Computed values

- In4Al3N7 in P3, #143: r²SCAN+rVV10 G-modulus 83 GPa, E-modulus 214 GPa
- HfZr3Ti5 in P-6m2, #187: DFT-r2SCAN V/N 20.1 Å³ per atom
- Hf3MnBe5 in P-62m, #189: DFT-r2SCAN formation energy per atom -0.10 eV per atom
- ZnSb2O4 in P42/mbc: r²SCAN+rVV10 theoretical density 5.80 g/cm³, decomposition energy ΔEd (compound minus competing phases) -10 meV per atom, atomization energy per atom 4.16 eV per atom
- Y11AgNb3ReO28(001) surface in P1, #1: DFT-r2SCAN (remark: may be polar) surface energy σ 0.98 J m⁻²
- WGa in P4/nmm, #129: DFT-r2SCAN theoretical density 13.55 g/cm³, decomposition energy ΔEd (compound minus competing phases) 155 meV per atom, atomization energy per atom 5.30 eV per atom, electronic DOS g(EF) 0.28 per eV per atom
- Li2PbTe2(01-11) surface in P-3m1, #164: DFT-r2SCAN surface energy σ 0.24 J m⁻²
- CsAgHg2Si2Te6 in P-1, #2: r²SCAN+rVV10 theoretical density 5.92 g/cm³, decomposition energy ΔEd (compound minus competing phases) 27 meV per atom, atomization energy per atom 2.81 eV per atom
- Ga2Ge2O7 in P2/m: DFT-r2SCAN V/N 10.1 Å³ per atom
- CaAlCrO4 in P21/m, #11: DFT-r2SCAN highest magnetic moment on any atom 2.41 Bohr magnetons, saturation magnetization 0.00 T, energetic preference for ferromagnetism over the lowest-lying alternative ordering -2 meV per magnetic atom
- Zn2NiAl4Ge4S12 in I-42m, #121: r²SCAN+rVV10 formation energy per atom -0.67 eV per atom
- Y2HfN2Se2 in I41/acd, #142, face: (0 0 1): DFT-r2SCAN area-weighted mean surface energy from the Wulff construction 0.44 J m⁻², surface area fraction of the dominant form on the equilibrium crystal shape 70 %, flatness of the Wulff construction 4.25, Wulff shape elongation 1, sphericity (Wulff construction) 0.64, ΔEf (5 nm particle) -1.916 eV per atom